Simulation summary

With DFT-HSE06, we obtain for TiIrCu4 (space group F-43m) (-1.2% biaxial strain in the (001) plane) a density of states N(E) averaged over approximately EF ± 0.2 eV of 0.642 states/eV per atom, a strain-induced change in total energy of 3.867 meV atom⁻¹ and an average in-plane stress (σxx + σyy)/2 (tensile > 0) of -4.070 GPa.